{"formula": "4H-SiC", "sg": "P63mc", "case": "F on C's site next to a vacancy of Si, 4H polytype, charge +2, spin 3/2, on the hexagonal site of Si and the quasi-cubic site of C, about Cs symmetry", "xc": "r²SCAN on HSE06 geometries", "remark": "a state with opposed spins is lower; not HSE06's ground state", "sum of C atomic spin populations [electrons]": 2.84, "sum of F atomic spin populations [electrons]": 0.02, "sum of Si atomic spin populations [electrons]": 0.14}